Computed values

| compound | symmetry | system | method | remark | result |
|---|---|---|---|---|---|
| the aqueous oxidation of the Si-Ge bond of SiF3-Ge(SiH3)3 (a cluster model of SiGe) by peracetic acid | - | 3 further explicit waters, etchant at 1 mol/L, multistep oxidation | LC-ωPBE-D3(BJ)/SMD//B3LYP-D4 | this method missed its lab check; ωB97M-V's barriers for Ge and SiGe are far above those from measured etch rates | free energy of activation ΔG_act (25 °C, max. rise from reactants or any prior minimum) 51.9 kJ/mol; log10 of the pseudo-first-order Eyring rate constant per bond in s⁻¹ at 25 °C and 1 mol/L etchant 3.7 |
| cubic lanthanum sesquioxide | Ia-3, #206 | P-on-La substitution, substitutional 8a site bonded to 6 O, mean bond length at the site 2.45 Å, atoms exchanged with the pure elemental phases | rev-vdW-DF2 with HSE06 band edges | not checked against measurements | defect formation energy E^f for a mid-gap Fermi level 4.65 eV; most stable charge state with the Fermi level at midgap 2 e |
| Si-terminated Mo5Si3(110) slab with adsorbed cyclo[CH(SiI3)CHCHCHCH] | - | - | rev-vdW-DF2 | some starts fell apart, so it may be short-lived | ZPE change on adsorption 0.02 eV; Bader charge on the adsorbate (net) -1.36 e; ΔΦ_ads at an area of 1.01 nm² per adsorbate -0.29 eV; highest harmonic vibrational frequency of the adsorbate 3087 cm-1 |
| bixbyite scandium sesquioxide | - | interstitial Au atom, at the global minimum of its migration energy profile | PBEsol | a rival form or path lies close; not checked against measurements | relaxation volume in charge state +1 with the Fermi level at the valence band maximum 14.3 Å^3; relaxation volume (charge state +1, electron reservoir at the CBM) 15.3 Å^3 |
| adsorbate-free Ta (110) facet | - | C atom (in C2H5Ga; bonded to 3 H and C) of reacted GaEt3 (split into C2H5Ga (on Ta), C2H5 (on Ta), C2H4 (on Ta) and H (on Ta)), surface coverage 0.81 nm⁻² | r2SCAN on r2SCAN+rVV10 geometries | other products may be lower | ground-state q_Bader(C) 0.01 e |
| bixbyite Y2O3 exposing an adsorbate-free (111) plane | - | surface O atom (bonded to 3 Y, and to Mo of the adsorbate; 0.1 Å above the adsorbate-free surface's top heavy atom) beside intact adsorbed MoO2Cl2, surface coverage 0.52 nm⁻² | r2SCAN on r2SCAN+rVV10 geometries | partly dissociated, with a bond stretched by over 18%; at best metastable, as a reacted form is lower | ground-state q_Bader(O) -1.18 e; Bader charge on O in the core-hole state, including the charge of the hole -0.76 e |
| Sc-doped wurtzite ZnO with Sc on 8.33% of cation sites and charge-compensating vacancies on 4.17% of cation sites | - | cell and ions relaxed to zero stress, single Zn42Sc4O48 SQS cell | LDA | not checked against measurements | static dielectric tensor component ε_11 = ε_22 at constant strain (3 ∥ c) 8.90; static dielectric constant along c at fixed strain 13.40 |
| cleavage of the Hf–O bond by H3PO4 in water for the Hf(OH)3-OHf(OH)3 cluster model of HfO2 | - | explicit solvation by 6 further H2O, 1 mol dm⁻³ etchant, mechanism in which the metal first coordinates the new ligand | r2SCAN-D4/SMD//B3LYP-D4 | this method missed its lab check; includes the metal's uptake of water; the metal may hold too few waters; forms with a further bridge, which can be much lower, were left out | ΔG of the reactant complex vs. separated reactants (25 °C) -137.6 kJ/mol; Gibbs energy of activation Δ‡G for TS1 measured from the isolated reactants (formation of the Hf-O bond, 25 °C) -103.2 kJ/mol; G_rel of the intermediate after coordination of a new non-water ligand to the metal and before bond cleavage (25 °C, reference: separated reactants) -159.8 kJ/mol; ΔG of the product complex vs. separated reactants (25 °C) -150.6 kJ/mol |
| interstitial O near the interface of amorphous Al2O3 on amorphous InGaZn4O7 | - | 6.4 Å into the amorphous InGaZn4O7 from interface 2, bonded to 3 In at charge 0, bonded to 3 In at charge -2, Fermi level at the VBM of amorphous InGaZn4O7, against O2 molecules | HISS | one site in one model; its depth differs with its charge; not checked against measurements | formation energy for a defect charge of -1 3.54 eV |
| H2 adsorbed on Al-terminated γ-TiAl(110) precovered with 17.5 Al per nm² | - | 1.37 nm² cell | rev-vdW-DF2 | an adsorbed state may be short-lived | d(H–H) in the adsorbate 0.75 angstrom |
| SiO2 on Si0.75Ge0.25(001) with the in-plane lattice parameter of the Si0.75Ge0.25 fixed to that of Si | - | Si dangling bond (backed by two Si and one Ge, a model of the Pb1 centre) near the interface, 1.0 Å into the Si0.75Ge0.25 from interface 1, total charge 0, reaction: Si-H + NH3 → Si-NH2 + H2 | r2SCAN | one path at one site in one model; the bonds that change differ from those named; an end point may not be fully relaxed; not checked against measurements | E_rel of the initial state (ref. charge-neutral passivated site alone and free NH3) -0.20 eV; energy at the top of the reaction barrier, taking the isolated uncharged passivated site plus NH3 in vacuum as zero 1.69 eV; E_final − [E(isolated neutral passivated site) + E(NH3, gas)] -0.03 eV |
| Ga vacancy plus 3 H near the interface of Al2O3 on GaN(0001) | - | Al2O3/GaN interface 1, gallium-polar (0001) orientation of the GaN, 3.4 Å into the GaN | HISS | one site in one model; includes a wider rearrangement of the stack; the same calculation in HSE06 missed its lab check | Fermi level position above the GaN VBM where the stable charge state changes between +2 and 0 0.90 eV |
| bulk InF3 | R-3c | etch reaction InF3(s) + CH3SH(g) → InF2(SCH3)(g) + HF(g) | ωB97M-V//r2SCAN+rVV10 | only r2SCAN+rVV10 has a lab check's verdict | energy change of the overall reaction per etched atom 3.01 eV |
| amorphous In-Ga-Zn oxide (In:Ga:Zn = 2:3:1) | - | In atom (bonded to 6 O; 3.80 Å from the defect) at an O vacancy holding one H (charge -1; as H on metal; the missing O was bonded to 1 In and 2 Ga; nearest metals In at 1.8 Å, Ga at 1.8 Å, Ga at 2.4 Å, Zn at 2.8 Å and In at 2.9 Å) | r2SCAN | not checked against measurements; a learned potential made the glass; metals trap two of the electrons, and in HSE06 such forms are almost never as stable as charge +1; without the cell's charged background, about 0.2 eV higher per unit of positive charge; with the core hole its sign may differ | In 1s XPS binding energy shift (initial-state approximation) referenced to the mean of all In sites in the defect-free film -0.41 eV; initial-state contribution to the In 1s binding energy shift, referenced to the same atom with no defect present -0.17 eV |
| amorphous In-Ga-Zn-O (In:Ga:Zn = 1:4:1) | - | O atom (bonded to 1 In and 3 Ga at 1.84 to 2.50 Å), non-defective cell, melt-quench realization 5 | r2SCAN | such values missed their lab check; a learned potential made the glass | ¹⁷O NMR quadrupolar coupling parameter C_Q 2.86 MHz; η_Q 0.47 |
| Si0.5Ge0.5(100)-p(2×2) (clean, asymmetric-dimer model) | - | surface Ge atom (bonded to 2 Si and Ge, and to Al of the adsorbate; 0.3 Å below the adsorbate-free surface's top heavy atom) beside intact adsorbed AlMe2Cl, surface coverage 0.82 nm⁻² | r2SCAN+rVV10 | one random arrangement of the alloy; at best metastable, as a reacted form is lower | smallest bond length d(Ge–Si) 2.42 angstrom; longest Ge-Si bond distance 2.43 angstrom; r(Ge-Ge) 2.47 angstrom; length of the Ge-Al bond to the adsorbed species 2.54 angstrom |
| V_O near the interfaces of a HfO2/SiO2 bilayer on Si(001) | - | d = 0.8 Å into a-SiO2 from the second SiO2–HfO2 interface (#3), site coordinated by 2 Hf and 1 Si | TASK | one site in one model; a metastable level in HSE06; not converged with the cell's size; the same calculation in HSE06 missed its lab check | Fermi energy relative to the Si VBM at which charge states +2 and +1 are equally stable 0.30 eV |
| niobium monophosphide (NbP) | I4_1md, #109 | free-standing wire, 1.71 nm across and running along [100],, 48 atoms per unit cell, composition Nb24P24, T = 300 K, transport along the wire axis | r2SCAN | not checked against measurements; magnetic here, unlike the bulk, perhaps spuriously | ballistic conductance at E − E_F = -0.2 eV 5.85 G₀; ballistic conductance at E − E_F = -0.1 eV 5.95 G₀; ballistic conductance at E − E_F = +0.1 eV 6.61 G₀; ballistic conductance at E − E_F = +0.2 eV 8.04 G₀ |
| m-hafnium(IV) oxide | - | complex formed by a La-on-Hf substitution and an interstitial Cu atom, charge +1, spin 1/2, about C1 symmetry, nucleus: Hf with 7 O at 2.06 to 2.21 Å and 1 Cu at 2.56 Å, 2.56 Å from the atom with the most spin | DD-PBE0 on HSE06 geometries | - | spin density integrated over the atom's Voronoi cell -0.005 electrons |
| α-quartz silicon(IV) oxide | P3_221, #154 | complex formed by a N-on-O substitution and a Zr-on-Si substitution, ground-state structure at each charge state q | DD-r2SCAN | not checked against measurements | (+1/+2) charge transition level above the VBM 3.25 eV |
| clean GaAs(110) surface | - | N atom (in N2, which has no bond to the surface; bonded to N; one of 2 alike) of reacted N2O (split into N2 (with no bond to the surface) and O (on Ga)), surface coverage 0.74 nm⁻² | r2SCAN ΔSCF on r2SCAN+rVV10 geometries | not checked against measurements; other products may be lower; less sure, as electrons probably drifted into a level that the hole pulls down; a charge-transfer final state, so the main line may lie higher | N 1s BE shift (reference: N attached to N in N2O vapor) -2.32 eV; N 1s binding-energy shift due to final-state effects (relative to N bonded to N in N2O gas) -3.09 eV |
| alpha-aluminum(III) oxide | R-3c, #167 | complex formed by a C-on-O substitution and a vacant O site, total magnetic moment 0 μB for q = +2 and 1 μB for q = +1, metastable configuration at q = +1 | HSE06 | it has rearranged away from the named sites; a lower electronic state was found; such energies were too low in their lab check | vertical optical emission energy, conduction band to defect, charge +2 before capture 1.75 eV; vertical photoionisation energy for electron release from charge state +1 6.95 eV; vertical transition energy for radiative hole capture, initial charge state +1 1.16 eV; optical ionization energy (vertical) for hole detrapping from charge +2 6.36 eV |
| Ni(CO)4* → Ni(CO)3* + CO* on CO-precovered (6.9 nm⁻²) Ni/Si-terminated NiSi(111) | - | 1.16 nm² surface supercell | rev-vdW-DF2 | this method missed its lab check on clean surfaces' barriers; the surface itself rearranges; the layer rearranges into a higher form than its reference, and a lower one may exist | intrinsic activation energy of the surface step, from the adsorbed reactant 0.34 eV; transition-state energy relative to the gas-phase reactant -0.09 eV |
| the reaction H2O* → OH* + H* on Ir(211) precovered with 9.1 O per nm² | - | 1.09 nm² cell | rev-vdW-DF2 | the layer has a lower arrangement that the search missed; the search may have missed a lower arrangement of the layer | length of the breaking O-H bond in the transition state 1.60 angstrom; TS imaginary mode frequency with a frozen slab (absolute value) 501 cm-1; q_Bader(ads) at the TS -0.16 e; ΔE_ZPE‡ for the forward reaction -0.16 eV |